Computed values

Compound & Symmetry & Case & Method & Remark & Result \\
\hline
ZrS$_2$I$_2$ & - & Se at the I position (SeI) in a sheet, 1 in 12 & r2SCAN+D3(BJ) & - & net magnetic moment of the simulation cell (spin only) 1 Bohr magnetons; maximum site-projected spin moment 0.565 Bohr magnetons \\
MgB4 & Pnma & Fe substituting for B (6-fold site), 1 in 32 & SevenNet-l3i5 (machine-learned potential) & - & substitution energy E$_{sub}$ 1.03 eV \\
BiO2 & P-1 & Ru substituting for Bi (6-fold site), 1 in 12 & rMS-RPBEl & doubtful: it includes the strain energy of another functional's geometry & substitution energy E$_{sub}$ -0.09 eV \\
AuNb$_2$Ta$_3$ & P4/mmm, tetragonal & neutral Au vacancy (VAu), 24-atom cell, from the pure elements & r2SCAN & - & E$_{form}$ 2.27 eV \\
Zn$_8$RhMg$_3$ & Cm, monoclinic & neutral Zn vacancy (VZn) (site 3 of 4), 36-atom cell & LDA & doubtful: a label or description may not fit the structure that was computed & N(E) within ~0.4 eV of E$_F$ 0.268 states/eV per atom \\
Si$_5$C & P2/m, monoclinic & neutral interstitial Si ($\mathrm{Si_{i}}$), 24-atom cell & PBEsol & - & N(E) within ~0.4 eV of E$_F$ 0.158 states/eV per atom \\
K2HfZrO6 & Cm & - & r2SCAN & - & bulk elastic modulus 110 GPa \\
Hf4SnC2Bi & P-6m2 & neutral Bi-on-Sn antisite, 32-atom cell, from the pure elements & HSE06 & doubtful: it includes the strain energy of another functional's geometry & E$_{form}$ 0.67 eV \\
SnVS$_4$ & C2/m, monoclinic & 2D form, 2 layers & HISS & - & magnetic moment 0.17 μ_B/atom \\
AlAu & P4/nmm, tetragonal & (001) slab, 5.3 Å film & PBEsol & - & surface energy 0.97 J m-2 \\
BaSrY2F10 & C2/m & - & r2SCAN50 & - & computed band gap 11.96 eV \\
Mg4AlSn & P4/mmm & (101) surface, 7.7 Å film & PBEsol & doubtful & work function Φ 3.58 eV \\
kesterite-type SnZnCu$_2$Se$_4$ & - & P at the Sn position (PSn), 1 in 4 & r2SCAN & - & computed energy separation between the highest filled and lowest empty states 0.000 eV \\
ordered Sr$_{0.25}$Ca$_{0.75}$PdP & Pmm2, orthorhombic & - & HISS & - & N(E) within ~0.4 eV of E$_F$ 0.318 states/eV per atom \\
Ge$_2$PtSe$_2$Te$_2$ & C2/m, monoclinic & - & r2SCAN+rVV10 & doubtful: the gap is so narrow that the bands may be inverted & reciprocal of the direction-averaged inverse hole effective mass 0.394 m_e \\
Ga$_8$InZn$_6$ & R$\bar{3}$, rhombohedral & neutral Ga vacancy (VGa) (next to 6 Ga, 1 In and 3 Zn), 30-atom cell, from the pure elements & TM & doubtful: it includes the strain energy of another functional's geometry & E$_{form}$ 0.50 eV \\